Calculated properties

CdSnZn$_2$Te$_4$ (space group No. 12) (biaxial ε$_∥$ = +1%, (010) plane) was studied in DFT (r2SCAN), where its longest distance from Sn to its first shell of neighbours equals 3.107 Å and its strain normal to the (010) plane equals -0.834 %.